We ran r2SCAN-D4/SMD//B3LYP-D4 with no outer waters on [TaO(H3SiO4)(OH)3(H2O)]⁻ + H4SiO4 = [Ta(H3SiO4)2(OH)4]⁻ + H2O (aqueous) (ligand, in any protonation state: silicate) (remark: not checked against measurements, and ωB97M-V/SMD's mean absolute error on binding constants is 9.3 log units) and found that its decadic logarithm of Keq at 25 °C is 5.5. We ran LC-ωPBE-D3(BJ)/SMD//B3LYP-D4 with no outer waters on the aqueous ligand substitution [NbO(C2H3O2)(OH)2(H2O)2] + C2H4O2 → [NbO(C2H3O2)(C2H4O2)(OH)2(H2O)] + H2O (ligand, in any protonation state: acetate) (remark: not checked against measurements, and ωB97M-V/SMD's mean absolute error on binding constants is 9.3 log units) and found that its decadic logarithm of Keq at 25 °C is -1.5. We ran r2SCAN-D4/SMD//B3LYP-D4 with no outer waters on aqueous complex formation ([Ti(C5H7O2)(OH)(H2O)3]^2+ + C5H8O2 = [Ti(C5H7O2)2(H2O)2]^2+ + 2 H2O) (ligand, in any protonation state: acetylacetonate) (remark: not checked against measurements, and ωB97M-V/SMD's mean absolute error on binding constants is 9.3 log units) and found that its decadic logarithm of Keq at 25 °C is 4.5. When the aqueous-phase complexation reaction Hf(OH)4(H2O)2 + C4H6O4 ⇌ Hf(C4H4O4)(OH)2(H2O)2 + 2 H2O (ligand, in any protonation state: succinate) is calculated with r2SCAN-D4/SMD//B3LYP-D4 with no outer waters (remark: not checked against measurements, and ωB97M-V/SMD's mean absolute error on binding constants is 9.3 log units), the decadic logarithm of Keq at 25 °C is 6.6. When the aqueous equilibrium [TiO(OH)4]²⁻ + C9H7NO ⇌ [TiO(C9H6NO)(OH)3]²⁻ + H2O (ligand, in any protonation state: 8-hydroxyquinolinate) is calculated with PBE0-D3(BJ)/SMD//B3LYP-D4 with no outer waters (remark: not checked against measurements, and ωB97M-V/SMD's mean absolute error on binding constants is 9.3 log units), the decadic logarithm of Keq at 25 °C is 4.5. We ran ωB97M-V/SMD//B3LYP-D4 with 12 explicit outer waters on the aqueous equilibrium [CrO2(OH)2] + C2H2O4 ⇌ [CrO2(C2O4)(H2O)2] (ligand, in any protonation state: oxalate) (remark: not checked against measurements, and ωB97M-V/SMD's mean absolute error on binding constants is 2.5 log units; a species often fell apart among outer waters; a species may have a lower form) and found that its decadic logarithm of Keq at 25 °C is -4.0 and its standard Gibbs free energy change for the reaction at 25 °C is 23.0 kJ/mol. We ran r2SCAN-D4/SMD//B3LYP-D4 with no outer waters on the aqueous-phase complexation reaction TaO(OH)3(H2O)2 + C9H7NO ⇌ Ta(C9H6NO)(OH)4 + 2 H2O (ligand, in any protonation state: 8-hydroxyquinolinate) (remark: not checked against measurements, and ωB97M-V/SMD's mean absolute error on binding constants is 9.3 log units) and found that its decadic logarithm of Keq at 25 °C is 8.8. We ran LC-ωPBE-D3(BJ)/SMD//B3LYP-D4 with no outer waters on [Ge(C2H4NO2)(OH)4]⁻ + C2H5NO2 = [Ge(C2H4NO2)2(OH)3]⁻ + H2O (aqueous) (ligand, in any protonation state: glycinate) (remark: not checked against measurements, and ωB97M-V/SMD's mean absolute error on binding constants is 9.3 log units) and found that its decadic logarithm of Keq at 25 °C is 0.4. We ran ωB97M-V/SMD//B3LYP-D4 with no outer waters on [Ge(H3SiO4)(OH)4]⁻ + H4SiO4 = [Ge(H3SiO4)2(OH)3]⁻ + H2O (aqueous) (ligand, in any protonation state: silicate) (remark: not checked against measurements, and ωB97M-V/SMD's mean absolute error on binding constants is 9.3 log units) and found that its decadic logarithm of Keq at 25 °C is 0.8 and its standard Gibbs free energy change for the reaction at 25 °C is -4.6 kJ/mol. When the formation of [Ge(H2PO4)2(OH)3]⁻ from [Ge(HPO4)(OH)3]⁻ and H3PO4 in water (ligand, in any protonation state: phosphate) is calculated with DLPNO-CCSD(T)/CBS//B3LYP-D4 plus ωB97M-V/SMD solvation with no outer waters (remark: not checked against measurements, and ωB97M-V/SMD's mean absolute error on binding constants is 9.3 log units), the decadic logarithm of Keq at 25 °C is 1.0. We ran r2SCAN-D4/SMD//B3LYP-D4 with 12 explicit outer waters on the aqueous ligand substitution [WO(C6H4O2)(C6H5O2)(OH)] + C6H6O2 → [WO(C6H4O2)(C6H5O2)2] + H2O (ligand, in any protonation state: catecholate) (remark: not checked against measurements, and ωB97M-V/SMD's mean absolute error on binding constants is 2.5 log units) and found that its decadic logarithm of Keq at 25 °C is -4.9. We ran ωB97M-V/SMD//B3LYP-D4 with 12 explicit outer waters plus a DLPNO-CCSD(T) correction found without them on the ligand exchange [TiO(OH)4]²⁻ + C3H6O3 → [TiO(C3H4O3)(OH)2]²⁻ + 2 H2O in water (ligand, in any protonation state: L-lactate) (remark: not checked against measurements, and ωB97M-V/SMD's mean absolute error on binding constants is 2.5 log units) and found that its decadic logarithm of Keq at 25 °C is 11.9.